{"compound": "PdHfSi", "space_group": "P-62m", "method": "r2SCAN meta-GGA", "V_zz(Hf) [×10²¹ V/m²]": 0.51, "η of the EFG at Hf": 0.89, "unsigned quadrupole coupling constant (QCC) of Hf [MHz]": 41.6, "highest pure quadrupole resonance frequency of hafnium [MHz]": 8.16, "V_zz(Pd) [×10²¹ V/m²]": -2.75, "η of the EFG at Pd": 0.99}
{"compound": "LaNiZn", "space_group": "C2/m", "method": "r2SCAN meta-GGA", "nearest-neighbour Ni–Zn distance [Å]": 2.54, "nearest-neighbour La–Ni distance [Å]": 2.88}
{"compound": "RaTe2", "space_group": "C2/c", "method": "r2SCAN+rVV10", "mean Ra Bader volume [Å^3]": 33.8, "mean Te Bader volume [Å^3]": 47.9}
{"compound": "Ru5Sc6As", "space_group": "Immm", "method": "r2SCAN meta-GGA", "Sc 3d orbital occupancy per atom": 1.8, "occupied Sc 3d band centre relative to E_F [eV]": -2.12, "Ru 4d orbital occupancy per atom": 7.5, "occupied Ru 4d band centre relative to E_F [eV]": -1.96, "As 4s orbital occupancy per atom": 1.6, "occupied As 4s band centre relative to E_F [eV]": -11.86}
{"compound": "InMgAg2Te4", "space_group": "I-4", "method": "r2SCAN+rVV10", "lightness in the CIE L*a*b* color space": 56, "CIELAB a*": -9, "CIE b*": 2, "C*_ab": 10}
{"compound": "In3Pd2Ba", "space_group": "Cmcm", "method": "r2SCAN meta-GGA", "unsigned quadrupole coupling constant (QCC) of Pd [MHz]": 65.4, "highest pure quadrupole resonance frequency of palladium [MHz]": 18.8}
{"compound": "IrBiCa2O6", "space_group": "P21/c", "method": "r2SCAN meta-GGA", "ρλ figure of merit along the worst transport axis [×10⁻¹⁶ Ω m²]": 52.5}
{"compound": "C10H14CrN2NaO8", "space_group": "C2/c", "method": "r2SCAN+rVV10", "total magnetic moment per atom [μB/atom]": 0.1}
{"compound": "BeRbAsO4", "space_group": "Pna21", "method": "HSE06 hybrid DFT", "calculated bandgap energy [eV]": 6.0}
{"compound": "Hf4AuAlC2", "space_group": "P-6m2", "method": "r2SCAN meta-GGA", "average partial charge on hafnium by Bader partitioning [e]": 1.68, "average partial charge on gold by Bader partitioning [e]": -1.35, "average partial charge on aluminum by Bader partitioning [e]": -0.91, "average partial charge on carbon by Bader partitioning [e]": -2.24}
{"compound": "CsAtCl6", "space_group": "R-3m", "method": "r2SCAN+rVV10", "DOS effective mass m_d* of the conduction band [m0]": 4.8, "effective density of states in the conduction band at 300 K [cm⁻³]": 2.6e+20, "energy distance from the lowest conduction band to the next [eV]": 0.00, "hole effective mass [m0]": 1.8, "hole DOS mass m_dh [m0]": 2.1, "hole effective density of states (Nv) at 300 K [cm⁻³]": 7.6e+19}
{"compound": "Rh6CeGe4", "space_group": "P-6m2", "method": "r2SCAN meta-GGA", "nearest-neighbour Rh–Ge distance [Å]": 2.47, "nearest-neighbour Ce–Ge distance [Å]": 3.13}
{"compound": "La2Ni3CuAs4", "space_group": "P-4m2", "method": "r2SCAN meta-GGA", "average partial charge on lanthanum by Bader partitioning [e]": 1.58, "average partial charge on nickel by Bader partitioning [e]": -0.14, "average partial charge on copper by Bader partitioning [e]": 0.06, "average partial charge on arsenic by Bader partitioning [e]": -0.70}
{"compound": "SrLa4P5", "space_group": "Immm", "method": "r2SCAN+rVV10", "nearest-neighbour La–P distance [Å]": 2.95, "nearest-neighbour Sr–P distance [Å]": 3.03}
{"compound": "Mn2Co2Ni2InAl", "space_group": "P-4m2", "method": "r2SCAN meta-GGA", "In 5s orbital occupancy per atom": 1.3, "occupied In 5s band centre relative to E_F [eV]": -6.86, "In 5p orbital occupancy per atom": 2.8, "occupied In 5p band centre relative to E_F [eV]": -3.54, "Al 3p orbital occupancy per atom": 2.7, "occupied Al 3p band centre relative to E_F [eV]": -3.60}
{"compound": "CH3ClN4O4", "space_group": "P21/c", "method": "r2SCAN+rVV10", "E_f [eV/atom]": -0.1}
{"compound": "Sn2MgLa2", "space_group": "P4/mbm", "method": "r2SCAN meta-GGA", "distance between nearest tin atoms [Å]": 2.88, "nearest-neighbour Mg–Sn distance [Å]": 3.14, "nearest-neighbour La–Sn distance [Å]": 3.26}
{"compound": "Ca2Ni3Zn2", "space_group": "C2/m", "method": "r2SCAN meta-GGA", "ρλ figure of merit along the worst transport axis [×10⁻¹⁶ Ω m²]": 19.2}
{"compound": "Al2Co4La3", "space_group": "C2/m", "method": "r2SCAN meta-GGA", "E_f [eV/atom]": -0.2}
{"compound": "Ce2Sr2Ge2O", "space_group": "I4/mmm", "method": "r2SCAN meta-GGA", "V/N [Å3/atom]": 28}
{"compound": "CuPt2Ta", "space_group": "Pmmn", "method": "r2SCAN meta-GGA", "mean Ta Bader volume [Å^3]": 12.1, "mean Pt Bader volume [Å^3]": 18.1, "mean Cu Bader volume [Å^3]": 11.0}
{"compound": "Y2RhSb", "space_group": "P21/m", "method": "r2SCAN meta-GGA", "plasma energy [eV]": 1.80, "square root of the mean-square Fermi velocity [×10⁵ m/s]": 3.87, "ρλ [×10⁻¹⁶ Ω m²]": 62.7, "plasma frequency along the direction where it is lowest [eV]": 1.11, "largest principal value of ω_p [eV]": 2.28, "best-axis ρλ [×10⁻¹⁶ Ω m²]": 42.7}
{"compound": "BiSnBa4", "space_group": "I41/amd", "method": "r2SCAN meta-GGA", "average partial charge on barium by Bader partitioning [e]": 1.14, "average partial charge on tin by Bader partitioning [e]": -2.49, "average partial charge on bismuth by Bader partitioning [e]": -2.09}
{"compound": "C7H5ClN4", "space_group": "P-1", "method": "r2SCAN+rVV10 shifted to the HSE06 gap", "principal refractive index at 589 nm approximately along b*": 1.53, "index of refraction at 10° to the a-axis for a wavelength of 589 nm": 1.89, "refractive index n for 589 nm light polarised almost normal to the a–b plane": 2.18}